Simulation summary

HSE06 on r2SCAN geometries run on a-InGaZnO4 model prepared by cooling at 270 K/ps, O atom (bonded to 1 In, 1 Ga and 1 Zn; 3.60 Å from the defect) at an O vacancy (charge 0; the missing O was bonded to 2 In and 1 Zn; nearest metals Zn at 1.7 Å, In at 1.8 Å, In at 2.3 Å, Ga at 3.2 Å and Ga at 3.2 Å) (remark: such values missed their lab check; a learned potential made the glass) finished: C_Q(¹⁷O) = 5.37 MHz
DD-r2SCAN run on quartz (silicon(IV) oxide) in P3_221, Br dopant on an O site (Br_O), overall spin moment 0 μB when the defect charge is +1, 1 μB when it is 0 (remark: one vibration describes it poorly; from an extrapolated curve; such barriers missed their lab check, and real ones can be far lower) finished: classical electron trapping barrier from configuration-coordinate potential energy curves, defect charge +1 before capture = 0.10 eV, electron capture barrier from Marcus theory (initial charge state +1) = 0.01 eV, Marcus activation energy for hole capture by the defect in charge state 0 = 0.70 eV